formula; space group; method; average DOS within approximately ±0.2 eV of the Fermi level [states/eV per atom]
SnIn2Au3; C2/m; PBEsol; 0.295